First-principles data

crystal; space group; functional; remark; result
trigonal NiVTeBr2; P-3m1, no. 164; r2SCAN; the magnetic order is undecided; "maximum atomic magnetic moment μ_max 2.56 μB; magnetisation μ_0M 0.00 T; modulus of the electron spin polarization P(E_F) 0.00 %; E(lowest non-FM order) − E(FM) -18 meV per magnetic atom"
rhombohedral chromium dihydride; R-3m, no. 166; HSE06+D3; the magnetic order is undecided; "maximum atomic magnetic moment μ_max 3.09 μB; magnetisation μ_0M 2.02 T"
rhombohedral Mn2ZnAl6Sb6Te3; R3, no. 146; r2SCANh; -; "maximum atomic magnetic moment μ_max 4.45 μB; magnetisation μ_0M 0.00 T; E(lowest non-FM order) − E(FM) -30 meV per magnetic atom"
CuMnPt2O6; Cmmm; r2SCAN+U; -; "maximum atomic magnetic moment μ_max 4.25 μB; magnetisation μ_0M 0.00 T; E(lowest non-FM order) − E(FM) -32 meV per magnetic atom"
tetragonal CrGe2; I4/mmm, no. 139; r2SCAN; -; "maximum atomic magnetic moment μ_max 2.93 μB; magnetisation μ_0M 0.00 T; modulus of the electron spin polarization P(E_F) 0.00 %; E(lowest non-FM order) − E(FM) -16 meV per magnetic atom"
orthorhombic Cu2CdWO6; Pbca, no. 61; r2SCAN+U; -; "maximum atomic magnetic moment μ_max 0.68 μB; magnetisation μ_0M 0.00 T; E(lowest non-FM order) − E(FM) -3 meV per magnetic atom"
orthorhombic Co3SnGe2; Pnma, no. 62; r2SCAN; -; "maximum atomic magnetic moment μ_max 1.10 μB; magnetisation μ_0M 0.00 T; modulus of the electron spin polarization P(E_F) 0.00 %; E(lowest non-FM order) − E(FM) -49 meV per magnetic atom"
tetragonal Sc3C4; P4/mcc, no. 124; r2SCAN; the magnetic order is undecided; "maximum atomic magnetic moment μ_max 0.06 μB; magnetisation μ_0M 0.02 T; modulus of the electron spin polarization P(E_F) 12 %"
tetragonal Sr2VMoO6; P4/mmm, no. 123; r2SCAN; -; "maximum atomic magnetic moment μ_max 0.87 μB; magnetisation μ_0M 0.00 T; modulus of the electron spin polarization P(E_F) 0.00 %; E(lowest non-FM order) − E(FM) -25 meV per magnetic atom"
tetragonal AgPb2Cu2(AsO4)3; I4_1/a, no. 88; r2SCAN; the magnetic order is undecided; "maximum atomic magnetic moment μ_max 0.70 μB; magnetisation μ_0M 0.09 T; E(lowest non-FM order) − E(FM) 1 meV per magnetic atom"
cubic Bi3Rh3O11; Pn-3, no. 201; PBEsol; the magnetic order is undecided; "maximum atomic magnetic moment μ_max 0.16 μB; magnetisation μ_0M 0.06 T; modulus of the electron spin polarization P(E_F) 46 %; E(lowest non-FM order) − E(FM) 0.0 meV per magnetic atom"
Cu2MgPtO4; Cmmm; r2SCAN+U; -; "maximum atomic magnetic moment μ_max 0.62 μB; magnetisation μ_0M 0.00 T; E(lowest non-FM order) − E(FM) -9.2 meV per magnetic atom"
triclinic FeCoNiSi2P4; P-1, no. 2; r2SCAN; the magnetic order is undecided; "maximum atomic magnetic moment μ_max 0.22 μB; magnetisation μ_0M 0.00 T; modulus of the electron spin polarization P(E_F) 0.00 %; E(lowest non-FM order) − E(FM) -1.2 meV per magnetic atom"
orthorhombic Cs2Au; Pbcn, no. 60; r2SCAN; the magnetic order is undecided; "maximum atomic magnetic moment μ_max 0.03 μB; magnetisation μ_0M 0.03 T; modulus of the electron spin polarization P(E_F) 31 %"
triclinic Hg2CoMoO6; P-1, no. 2; r2SCAN+U; -; "maximum atomic magnetic moment μ_max 2.54 μB; magnetisation μ_0M 0.00 T; E(lowest non-FM order) − E(FM) -4 meV per magnetic atom"
triclinic PtRh3O7; P-1, no. 2; r2SCAN; -; "maximum atomic magnetic moment μ_max 0.23 μB; magnetisation μ_0M 0.00 T; E(lowest non-FM order) − E(FM) -6 meV per magnetic atom"
Bi4Ta6Nb12O13; P4mm; r2SCAN; -; "maximum atomic magnetic moment μ_max 0.33 μB; magnetisation μ_0M 0.01 T; modulus of the electron spin polarization P(E_F) 0.00 %; E(lowest non-FM order) − E(FM) -5 meV per magnetic atom"
tetragonal FeCo5Ga4; P4/mmm, no. 123; r2SCAN; -; "maximum atomic magnetic moment μ_max 3.09 μB; magnetisation μ_0M 0.51 T; modulus of the electron spin polarization P(E_F) 5 %; E(lowest non-FM order) − E(FM) 118 meV per magnetic atom"
tetragonal manganese tantalate; P4_2/mnm, no. 136; r2SCAN+U; -; "maximum atomic magnetic moment μ_max 4.20 μB; magnetisation μ_0M 0.00 T; E(lowest non-FM order) − E(FM) -5 meV per magnetic atom"
orthorhombic Sr15LaBi12Br4; C222_1, no. 20; r2SCAN+rVV10; the magnetic order is undecided; "maximum atomic magnetic moment μ_max 0.21 μB; magnetisation μ_0M 0.01 T"
monoclinic Fe4Te5; P2/c, no. 13; r2SCAN; -; "maximum atomic magnetic moment μ_max 3.19 μB; magnetisation μ_0M 0.00 T; E(lowest non-FM order) − E(FM) -256 meV per magnetic atom"
monoclinic MgVN2; P2/c, no. 13; r2SCAN; -; "maximum atomic magnetic moment μ_max 0.71 μB; magnetisation μ_0M 0.00 T; E(lowest non-FM order) − E(FM) -24 meV per magnetic atom"
monoclinic Ba2Fe4OS5; P2_1, no. 4; r2SCAN; -; "maximum atomic magnetic moment μ_max 3.11 μB; magnetisation μ_0M 0.00 T; E(lowest non-FM order) − E(FM) -156.6 meV per magnetic atom"
cubic RuCu7; Fm-3m, no. 225; r2SCAN; -; "maximum atomic magnetic moment μ_max 0.62 μB; magnetisation μ_0M 0.00 T; modulus of the electron spin polarization P(E_F) 0.00 %; E(lowest non-FM order) − E(FM) -10.1 meV per magnetic atom"
cubic Ta7MnFe8Sb8; F-43m, no. 216; r2SCAN; -; "maximum atomic magnetic moment μ_max 3.63 μB; magnetisation μ_0M 0.00 T; E(lowest non-FM order) − E(FM) -2.5 meV per magnetic atom"
Na3GaVO4; P3m1; r2SCAN; -; "maximum atomic magnetic moment μ_max 1.53 μB; magnetisation μ_0M 0.00 T; modulus of the electron spin polarization P(E_F) 0.00 %; E(lowest non-FM order) − E(FM) -46 meV per magnetic atom"
Ba2YO4; I4/mmm; r2SCAN; -; "maximum atomic magnetic moment μ_max 0.34 μB; magnetisation μ_0M 0.09 T; modulus of the electron spin polarization P(E_F) 29 %; E(lowest non-FM order) − E(FM) 6 meV per magnetic atom"
tetragonal MgVO2; P4/mmm, no. 123; r2SCAN+U; -; "maximum atomic magnetic moment μ_max 2.18 μB; magnetisation μ_0M 0.00 T; E(lowest non-FM order) − E(FM) -220.1 meV per magnetic atom"
monoclinic RbTlVO3; P2_1/m, no. 11; r2SCAN+U; the magnetic order is undecided; "maximum atomic magnetic moment μ_max 0.72 μB; magnetisation μ_0M 0.10 T; E(lowest non-FM order) − E(FM) 0.0 meV per magnetic atom"
tetragonal Mn2Al; I4/mmm, no. 139; r2SCAN; -; "maximum atomic magnetic moment μ_max 3.12 μB; magnetisation μ_0M 0.00 T; modulus of the electron spin polarization P(E_F) 0.00 %; E(lowest non-FM order) − E(FM) -41 meV per magnetic atom"
NiGe(BO3)2; R-3; r2SCAN+U; the magnetic order is undecided; "maximum atomic magnetic moment μ_max 1.74 μB; magnetisation μ_0M 0.27 T; E(lowest non-FM order) − E(FM) 0.0 meV per magnetic atom"
cubic Mn7Co; Im-3m, no. 229; r2SCAN; -; "maximum atomic magnetic moment μ_max 3.71 μB; magnetisation μ_0M 0.59 T; modulus of the electron spin polarization P(E_F) 18 %; E(lowest non-FM order) − E(FM) -198 meV per magnetic atom"